Simulation summary

Q: What does PBEsol (partly with r2SCAN force constants) + T-matrix and Boltzmann transport give for an interstitial boron atom (Bᵢ) in 3C-SiC (#216) (charge +1, no free-carrier scattering, 1e20 defects/cm³) (remark: the same calculation in r2SCAN missed its lab check on dopants that give free carriers; the defect's scattering is probably a little low; may not be converged in the phonon mesh; from a small supercell, whose images affect the defect strongly)?
A: The k_L (T = 200 K) is 476 W m⁻¹ K⁻¹, the k_L (T = 400 K) is 213 W m⁻¹ K⁻¹ and the k_L (T = 600 K) is 142 W m⁻¹ K⁻¹.

Q: What does r2SCAN ΔSCF on r2SCAN+rVV10 geometries give for a surface N atom (bonded to 3 H and Si; donating an H bond to N, donating 2 H bonds to O; level with the adsorbate-free surface's top heavy atom) beside reacted acetylacetone (enol) (split into C5H7O2 (with no bond to the surface) and H (on N)) on β-Si3N4(0001) with 6.0 NH2 and 6.0 NH per nm² (coverage 0.67 per nm²) (remark: its lab check passed, but had no case like this; other products may be lower)?
A: The N 1s binding energy (referenced to the vacuum level of the adsorbate-free surface, calibrated to one measured line) is 403.69 eV, the N 1s CLS relative to the substrate component is 3.27 eV, the N 1s initial-state shift vs. the substrate line is 2.27 eV and the final-state term of ΔE_B(N 1s) relative to the substrate peak is 1.00 eV.